Computed values

the gas-phase ligand exchange Ru(dmpd)2 + AlH3 → RuH(dmpd) + AlH2(dmpd) (dmpd: 2,4-dimethylpentadienyl) was studied in transition-state theory with Eckart tunneling on r2SCAN-D4//ωB97X-D3(BJ) (remark: not checked against measurements; in ωB97M-V at 300 °C it's limited by the products' separation, so only an upper bound; one step's saddle wasn't found in DFT), where its log10 k$_{HPL}$ at 100 °C (k in cm³/molecule/s) equals -28.8, its log10 k$_{HPL}$ at 200 °C (k in cm³/molecule/s) equals -23.9, its log10 k$_{HPL}$ at 300 °C (k in cm³/molecule/s) equals -20.7 and its log10 k$_{HPL}$ at 400 °C (k in cm³/molecule/s) equals -18.4.
Within transition-state theory on PBEsol, an isolated Ru adatom at the B-type step of Ru(0001), triangular microfacet, with every third step-edge site occupied by Ag (remark: the same calculation in r2SCAN+rVV10 missed its lab check on barriers; the adatom is metastable, as it's lower once it enters or rearranges the surface; functionals disagree on its spin; the added element's arrangement is assumed) is found to have a rate constant k(25 °C) per path for hops along the step's lower edge of 2.8e-07 s⁻¹, a rate constant k(100 °C) per path for hops along the step's lower edge of 0.0017 s⁻¹, a rate constant k(250 °C) per path for hops along the step's lower edge of 35 s⁻¹ and a rate constant k(400 °C) per path for hops along the step's lower edge of 8600 s⁻¹.
Within HSE06-D3(BJ)//r2SCAN+rVV10, the ligand transfer O* + SiF4 → O-SiF3* + F*, which hands F to a top Ga atom (originally bonded to 3 O) on clean (010)-oriented β-Ga$_{2}$O$_{3}$ slab (1.37 nm² cell) (remark: not checked against measurements; a higher saddle may lie on the way; the saddle covers only a later part of the step; the saddle covers only part of the step; the surface is metastable, as it has a lower form) is found to have a backward reaction barrier of 0.27 eV.
an extra In atom in amorphous Ta2N (relaxed from the largest voids, mean over sites) was studied in DFT (r2SCAN) (remark: a learned potential made the glass), where its Bader partial charge of indium at the transition state of the lowest-activation-energy hop equals -0.47 e, its Bader atomic volume of In at the saddle point of the lowest-barrier jump equals 20.7 Å³, its In magmom at the transition state of the easiest hop equals 0.0 Bohr magnetons and its nearest-neighbour distance of In at the saddle point of the lowest-barrier hop equals 2.62 Å.
CH$_{3}$OH dissociation into CH$_{3}$ and OH on the Si-terminated (011) surface of MnP-type RhSi (lattice axes b < a < c) was studied in harmonic transition-state theory on r2SCAN+rVV10//rev-vdW-DF2 (remark: the same calculation in rev-vdW-DF2 missed its lab check on barriers; a structure isn't fully relaxed), where its decadic logarithm of the forward rate coefficient in s⁻¹ at 200 °C equals 2.8, its decadic logarithm of the forward rate coefficient in s⁻¹ at 300 °C equals 4.7, its decadic logarithm of the forward rate coefficient in s⁻¹ at 400 °C equals 6.0, its log10 of the reverse rate constant in s⁻¹ at 300 °C, per site at unit coverages equals -12.5 and its log10 of the reactive sticking coefficient at 300 °C equals -2.9.
Al(CH$_{3}$)$_{3}$_ad → Al(CH$_{3}$)$_{2}$_ad + CH$_{3}$_ad on CuAl$_{2}$(001) (θ phase, Al-terminated, 2.2 preadsorbed acac/nm²) (1.83 nm² cell, acac: acetylacetonate) was studied in harmonic transition-state theory on RPBE//rev-vdW-DF2 (remark: the layer has a lower arrangement that the search missed; the layer rearranges into a higher form than its reference, and a lower one may exist; the barrier may be too low, as DFT didn't follow the whole path; getting through the layer probably has a higher barrier; the reactant is unbound in this method, so this means little), where its decadic logarithm of the forward rate coefficient in s⁻¹ at 200 °C equals -6.7, its decadic logarithm of the forward rate coefficient in s⁻¹ at 300 °C equals -3.9 and its decadic logarithm of the forward rate coefficient in s⁻¹ at 400 °C equals -1.9.
Within harmonic transition-state theory on RPBE//rev-vdW-DF2, the reaction Ta(CH3)3Cl2* → Ta(CH3)3Cl* + Cl* on Si-terminated TaSi2(10-12) (remark: the reactant is unbound in this method, so this means little) is found to have a decadic logarithm of the forward rate coefficient in s⁻¹ at 200 °C of 10.7, a decadic logarithm of the forward rate coefficient in s⁻¹ at 300 °C of 11.1 and a decadic logarithm of the forward rate coefficient in s⁻¹ at 400 °C of 11.4.
the acid dissociation [Ti(OH)$_{3}$(H$_{2}$O)$_{3}$]⁺ ⇌ [Ti(OH)$_{4}$(H$_{2}$O)$_{2}$] + H⁺ in water was studied in ωB97M-V/SMD//B3LYP-D4 with 12 explicit outer waters (remark: this method missed its lab check; the method's mean absolute error on like measurements is 1.6 log units), where its acid dissociation exponent at 25 °C equals 8.1 and its standard molar Gibbs energy of reaction at 25 °C equals 46.2 kJ/mol.
Within r2SCAN+rVV10, the reaction Al-N + H2O → Al-OH + H-N of one molecule with one Al-N bond in glassy Al$_{3}$O$_{3}$N (at one 1.87 Å bond picked for a low transition state, with the attacked Al bonded to 3 O and 1 N, and the leaving N to 4 Al at angles of 87°, 116° and 129° to the bond, in the product) (remark: a learned potential made the glass; other bonds change too; the attacked bond doesn't fully break) is found to have an Al–N distance (attacked atom to leaving atom) of 1.94 Å, an Al(attacked)–O(molecule) distance of 2.23 Å, a separation between the incoming molecule's O and the transferred H of 2.04 Å and a distance between the leaving N and the transferred H of 1.03 Å.
Within rev-vdW-DF2//r2SCAN+rVV10, HfI4 adsorbed on a full inhibitor layer of ethanol (bound by EtOH + OH* → C2H5O* + H2O; 5.9 per nm²) on non-crystalline HfO$_{2}$ with 6.7 surface OH groups per square nanometer (1.19 nm² cell) (remark: not checked against measurements; one patch of a glass that a learned potential made) is found to have an adsorption energy of the intact molecule, negative when bound of -0.60 eV.
An O atom (neighbours Ga at 1.88 Å (which has 4 O), Zn at 2.04 Å (3 O), In at 2.12 Å (5 O), Zn at 2.15 Å (5 O); 2.56 Å from the defect) at an O vacancy (charge 0; the missing O was bonded to 2 In and 2 Zn; nearest metals In at 1.8 Å, Zn at 2.0 Å, Zn at 2.1 Å, In at 2.4 Å and Zn at 3.2 Å) in a-InGaZnO (In:Ga:Zn = 3:1:1) was studied in r2SCAN with a full core hole (remark: such values missed their lab check; a learned potential made the glass), where its ΔE$_{onset}$ (O K-edge XAS, relative to the same atom without the defect) equals -0.79 eV and its centre-of-gravity shift of the O K-edge absorption spectrum with respect to the same atom in the defect-free cell equals -0.18 eV.
Within DFT (r2SCAN), a self-supporting film (orientation (111), thickness 3.02 nm) of wolfram (W) in No. 229 (33 atomic layers) is found to have an electronic density of states at the Fermi energy, N(E$_{F}$) of 0.383 states/(eV atom).
The (N$_{O}$ + F$_{O}$) complex in rutile germanium(IV) oxide (in its lowest form at each charge) was studied in DD-r2SCAN (remark: not checked against measurements), where its trap level E$_{t}$ − E$_{v}$ (1+/0) equals 2.45 eV, its linear pressure coefficient of ε(+1/0) − E$_{VBM}$ equals -1 meV/GPa and its linear pressure coefficient of E$_{CBM}$ − ε(+1/0) equals 53 meV/GPa.
gaseous PbS2⁻ (doublet, anion of: lead disulfide) was studied in ωB97X-D3(BJ), where its lead–sulfur distance (centre to ligand) equals 2.362 Å and its bond angle ∠(S–Pb–S) equals 129 deg.
Within HSE06 (relaxed in HSE06), O-vacancy defect in a-In-Ga-Zn-O of metal composition In:Ga:Zn = 5:1:3 (atomic) (mean over sites, Fermi level at the conduction band minimum, against ½O2) (remark: a learned potential made the glass; not checked against measurements; some of its traps are shallow in r2SCAN, and may ionise in a larger cell) is found to have a defect formation energy E^f[X^q] for q = 0 of 3.40 eV.
Within DFT (r2SCAN), an added Fe atom in a-SiO$_{2}$ (mean over cells' lowest sites) (remark: not checked against measurements; a learned potential made the glass; inside a band) is found to have a trap level E$_{t}$ − E$_{v}$ (3+/2+) of -0.96 eV.
Within rev-vdW-DF2, the band of the antisymmetric deformation of CH3 bonded to Si (6 modes per cell) at the reacting site after the step O-H* + SiMe3(NMe2) → O-SiMe3* + HNMe2 on hydroxylated α-Al$_{2}$O$_{3}$(0001) with a bridging OH density of 15.3 nm⁻² (1.4 nm² cell) (remark: not checked against measurements; the product may have lower forms) is found to have an IR band intensity per simulation cell (electric field along the surface normal) of 6.0 km/mol.
An O atom (neighbours Ga at 1.85 Å (which has 4 O), In at 2.19 Å (6 O), In at 2.23 Å (6 O), In at 2.63 Å (6 O); 3.93 Å from the defect) at an O vacancy (charge +2; the missing O was bonded to 2 Ga and 1 Zn; nearest metals Ga at 2.3 Å, Zn at 2.4 Å, Ga at 2.4 Å, Ga at 3.1 Å and In at 3.5 Å) in non-crystalline InGaZnO$_{4}$ was studied in r2SCAN with half a core hole (remark: such values missed their lab check; a learned potential made the glass), where its ΔE$_{onset}$ (O K-edge XAS, relative to the same atom without the defect) equals 0.46 eV and its centre-of-gravity shift of the O K-edge absorption spectrum with respect to the same atom in the defect-free cell equals -0.01 eV.
Within ωB97M-V//ωB97X-D3(BJ), gaseous SnH(NH2) (name: amidohydridotin) is found to have a 2S+1 (ground state) of 1.
An Ir atom (in C10H14IrO4; bonded to 4 O, and to Si of the surface) of the adsorbed product of the step Si-H* + Ir(acac)3 → Si-Ir(acac)2* + Hacac on H/Si(100)-(2×1) (1 ML, one H per dimer atom) (coverage 0.85 per nm²) was studied in HSE06 ΔSCF on r2SCAN+rVV10 geometries (remark: not checked against measurements; the product may have lower forms; less sure for a transition metal in a compound), where its core-level Ir 4f7/2 binding-energy shift (relative to Ir bonded to 6 O in gaseous Ir(acac)3) equals -1.20 eV.
Within PBEsol at r2SCAN's lattice, the (S$_{O}$ + P$_{Si}$) complex in low quartz (silicon(IV) oxide) (charge -1, C1 symmetry, local vibrational mode: the 2nd highest of 2 found about its light atoms, mostly of atoms other than the defect's P, in a phonon gap) (remark: its lab check passed, but had no case like this; further local modes may be missing) is found to have a harmonic wavenumber of 908 cm-1.
substitutional La_Al in the a-Al$_{2}$O$_{3}$-based stack between TiN(001) electrodes, O excess 5.2 nm⁻² (8.9 Å from the electrode's outer plane at interface 2, in the amorphous Al2O3, at a site bonded to 4 O, 8.6×10¹³ per cm²) was studied in hybrid DFT (HSE06) (remark: one site in one model; includes another atom's leaving its site), where its defect charge state in electronic equilibrium with the electrode equals 0.00 e, its electron transfer to the electrode from the defect (QTAIM/Bader), number of electrons equals 0.06, its distance from the La atom to its nearest bonded neighbour, O equals 2.19 Å and its q$_{B}$(La), the net Bader charge equals 2.18 e.
gaseous B(vinyl)Cl2⁻ (doublet, anion of: dichloro(vinyl)borane) was studied in ωB97X-D3(BJ), where its zero-point energy E$_{ZP}$ equals 1.266 eV, its lowest harmonic vibrational frequency equals 166 cm-1 and its largest harmonic wavenumber equals 3213 cm-1.
Within RPBE on rescaled r2SCAN geometries, a self-supporting film (orientation (100), thickness 0.75 nm) of ruthenium monoaluminide (RuAl) in No. 221 (5 atomic layers, both faces Al-terminated, with 5.6 H atoms/nm² adsorbed in an ordered layer on the top face, 300 K, current along [011]) (remark: not checked against measurements) is found to have a ballistic conductance per unit width at E − E$_{F}$ = -0.2 eV of 7.64 G₀/nm, a ballistic conductance per unit width at E − E$_{F}$ = -0.1 eV of 5.94 G₀/nm, a ballistic conductance per unit width at E − E$_{F}$ = +0.1 eV of 4.66 G₀/nm and a ballistic conductance per unit width at E − E$_{F}$ = +0.2 eV of 4.50 G₀/nm.